{"compound": "decomposition SiFI* → SiF* + I* over Si-terminated PtSi(011), indexed with b < a < c", "method": "harmonic transition-state theory on rev-vdW-DF2", "remark": "this method missed its lab check on barriers", "log10 of the rate constant of the forward reaction in s⁻¹ at 200 °C": 11.9, "log10 of the rate constant of the forward reaction in s⁻¹ at 300 °C": 12.0, "log10 of the rate constant of the forward reaction in s⁻¹ at 400 °C": 12.1, "common logarithm of the rate constant of the back reaction in s⁻¹ per site, at 300 °C and unit coverages": 8.1}
{"compound": "CH3CH2CH2CH3(a) → CH3CH2CH2CH2(a) + H(a) on IrAl(110)-Al/Ir", "method": "harmonic transition-state theory on RPBE//rev-vdW-DF2", "remark": "the reactant is unbound in this method, so this means little", "log10 of the rate constant of the forward reaction in s⁻¹ at 200 °C": 3.9, "log10 of the rate constant of the forward reaction in s⁻¹ at 300 °C": 5.3, "log10 of the rate constant of the forward reaction in s⁻¹ at 400 °C": 6.3}
{"compound": "elementary step SiH3Cl* → SiH3* + Cl* on NiSi(111) (Ni/Si termination, Si precoverage 2.6 nm⁻²)", "system": "1.16 nm² surface supercell", "method": "harmonic transition-state theory on optB88-vdW//rev-vdW-DF2", "remark": "the same calculation in rev-vdW-DF2 missed its lab check on clean surfaces' barriers; the path may rise further; only an estimate, as no saddle converged", "log10 of the rate constant of the forward reaction in s⁻¹ at 200 °C": 5.1, "log10 of the rate constant of the forward reaction in s⁻¹ at 300 °C": 6.2, "log10 of the rate constant of the forward reaction in s⁻¹ at 400 °C": 6.9, "common logarithm of the rate constant of the back reaction in s⁻¹ per site, at 300 °C and unit coverages": 0.0, "log10 of the reactive uptake coefficient per gas-surface collision at T = 300 °C": -5.5}
{"compound": "surface reaction CH3N_ads → CH2N_ads + H_ads on single-crystal Co(0001)", "method": "harmonic transition-state theory on rev-vdW-DF2", "remark": "this method missed its lab check on barriers", "log10 of the rate constant of the forward reaction in s⁻¹ at 200 °C": 6.3, "log10 of the rate constant of the forward reaction in s⁻¹ at 300 °C": 7.4, "log10 of the rate constant of the forward reaction in s⁻¹ at 400 °C": 8.2, "common logarithm of the rate constant of the back reaction in s⁻¹ per site, at 300 °C and unit coverages": 7.5}
{"compound": "dissociation of adsorbed CH2C(CH2)NH into CH2C(CH2)N* and H* on Al-terminated θ-CuAl2(001)", "method": "harmonic transition-state theory on rev-vdW-DF2", "remark": "this method missed its lab check on barriers; the surface itself rearranges", "log10 of the rate constant of the forward reaction in s⁻¹ at 200 °C": -0.4, "log10 of the rate constant of the forward reaction in s⁻¹ at 300 °C": 2.0, "log10 of the rate constant of the forward reaction in s⁻¹ at 400 °C": 3.7, "common logarithm of the rate constant of the back reaction in s⁻¹ per site, at 300 °C and unit coverages": 0.3}
{"compound": "formation of MoO* and Br* from MoOBr* on the Mo/N-terminated β-Mo2N(001) slab", "method": "harmonic transition-state theory on r²SCAN+rVV10//rev-vdW-DF2", "remark": "the same calculation in rev-vdW-DF2 missed its lab check on barriers; the saddle has no imaginary mode on a rigid slab", "log10 of the rate constant of the forward reaction in s⁻¹ at 200 °C": 4.0, "log10 of the rate constant of the forward reaction in s⁻¹ at 300 °C": 5.6, "log10 of the rate constant of the forward reaction in s⁻¹ at 400 °C": 6.6, "common logarithm of the rate constant of the back reaction in s⁻¹ per site, at 300 °C and unit coverages": 11.9}
{"compound": "the reaction CH2NH2* → CH2NH* + H* on Al-terminated Al3Ti(110)", "method": "harmonic transition-state theory on RPBE//rev-vdW-DF2", "log10 of the rate constant of the forward reaction in s⁻¹ at 200 °C": 1.0, "log10 of the rate constant of the forward reaction in s⁻¹ at 300 °C": 3.0, "log10 of the rate constant of the forward reaction in s⁻¹ at 400 °C": 4.5, "common logarithm of the rate constant of the back reaction in s⁻¹ per site, at 300 °C and unit coverages": 6.7}
{"compound": "AlH(CH3)2 + RhCl(CO)2 → AlH(CH3)2Cl + Rh(CO)2 reaction with all species adsorbed on Al/Rh-terminated RhAl(110)", "method": "harmonic transition-state theory on optB88-vdW//rev-vdW-DF2", "remark": "the same calculation in rev-vdW-DF2 missed its lab check on barriers; a bond is so stretched that an adsorbate may be little more than its pieces; the barrier may be far too high, as the path may not begin at the reactant's lowest pose", "base-10 logarithm of the per-site forward rate constant in s⁻¹ at 200 °C and unit coverages": 10.0, "base-10 logarithm of the per-site forward rate constant in s⁻¹ at 300 °C and unit coverages": 10.6, "base-10 logarithm of the per-site forward rate constant in s⁻¹ at 400 °C and unit coverages": 11.0, "common logarithm of the rate constant of the back reaction in s⁻¹ per site, at 300 °C and unit coverages": 4.8}
{"compound": "surface reaction CF4_ads → CF3_ads + F_ads on single-crystal Ir(211)", "method": "harmonic transition-state theory on r²SCAN+rVV10//rev-vdW-DF2", "remark": "the same calculation in rev-vdW-DF2 missed its lab check on barriers; the barrier may be too low, as DFT didn't follow the whole path", "log10 of the rate constant of the forward reaction in s⁻¹ at 200 °C": -2.9, "log10 of the rate constant of the forward reaction in s⁻¹ at 300 °C": 0.0, "log10 of the rate constant of the forward reaction in s⁻¹ at 400 °C": 2.1, "common logarithm of the rate constant of the back reaction in s⁻¹ per site, at 300 °C and unit coverages": -10.1, "log10 of the reactive uptake coefficient per gas-surface collision at T = 300 °C": -12.4}
{"compound": "reaction Ru(EtCp)(dmpd)* → Ru(CH3C(CH)CHC(CH2)CH3)(EtCp)* + H* on Ru(0001) precovered with 1.3 dmpd per nm²", "system": "1.59 nm² cell, dmpd: 2,4-dimethylpentadienyl", "method": "harmonic transition-state theory on rev-vdW-DF2", "remark": "this method missed its lab check on clean surfaces' barriers; may be too fast, as any rise to the separated fragments isn't counted", "log10 of the rate constant of the forward reaction in s⁻¹ at 200 °C": 7.3, "log10 of the rate constant of the forward reaction in s⁻¹ at 300 °C": 8.2, "log10 of the rate constant of the forward reaction in s⁻¹ at 400 °C": 8.9}
{"compound": "dissociation step *CCHC(O)CCHC → *CCHC(C)O + *CHC on the (110) facet of Mo", "method": "harmonic transition-state theory on r²SCAN+rVV10//rev-vdW-DF2", "remark": "the same calculation in rev-vdW-DF2 missed its lab check on barriers", "log10 of the rate constant of the forward reaction in s⁻¹ at 200 °C": 6.8, "log10 of the rate constant of the forward reaction in s⁻¹ at 300 °C": 7.9, "log10 of the rate constant of the forward reaction in s⁻¹ at 400 °C": 8.7, "common logarithm of the rate constant of the back reaction in s⁻¹ per site, at 300 °C and unit coverages": 1.4}
{"compound": "the reaction CHCHCC* → C2H2* + C2* on Si-terminated CoSi2(111)", "method": "harmonic transition-state theory on optB88-vdW//rev-vdW-DF2", "remark": "the same calculation in rev-vdW-DF2 missed its lab check on barriers", "log10 of the rate constant of the forward reaction in s⁻¹ at 200 °C": 2.0, "log10 of the rate constant of the forward reaction in s⁻¹ at 300 °C": 3.9, "log10 of the rate constant of the forward reaction in s⁻¹ at 400 °C": 5.3, "common logarithm of the rate constant of the back reaction in s⁻¹ per site, at 300 °C and unit coverages": 4.7}